Computed values

Q: What does AFQMC give for monoclinic Sr2TeBr2 [C2/m]?
A: The cohesive energy (E_coh) is 3.947 eV per atom.

Q: What does AFQMC give for triclinic AlPS3Se [P1]?
A: The cohesive energy (E_coh) is 3.766 eV per atom.